Calculated properties

AuCu6Sn5 (space group P-6m2), Pd substituting for Cu (site 1 of 3), 1 in 18 by HSE (remark: doubtful) → substitutional energy -1.3 eV
GaAlBN3 (space group P21), silicon incorporated on the boron sublattice, 1-in-6 replacement by HSE (remark: doubtful: it includes the strain energy of another functional's geometry) → substitutional energy 2.6 eV
CaMgNiGe2 (space group I-4m2), Sr substituting for Ca, 1 in 5 by r²SCAN → substitutional energy 0.1 eV
Sr3MnN3 (space group P63/m), sulfur incorporated on the nitrogen sublattice, 1-in-12 replacement by WC (remark: doubtful: it includes the strain energy of another functional's geometry) → substitutional energy -0.1 eV
Y5Si3 (space group Fmmm), gallium incorporated on the silicon sublattice (10-fold site), 1-in-12 replacement by optB88-vdW (remark: doubtful: it includes the strain energy of another functional's geometry) → substitutional energy 0.2 eV
Mo2RuAl5 (space group P4/mmm), iron incorporated on the ruthenium sublattice, 1-in-4 replacement by PET-OMat-S (machine-learned potential) → substitutional energy -0.2 eV
Mg3Pt12Ag (space group P4/mmm), zinc incorporated on the magnesium sublattice (site 1 of 2), 1-in-6 replacement by GGA-PBEsol → substitutional energy 1.0 eV
A-site-ordered spinel CuInCr4S8, chlorine incorporated on the sulfur sublattice (next to 3 Cr and 1 In), 1-in-16 replacement by GGA-PBEsol → substitutional energy 0.4 eV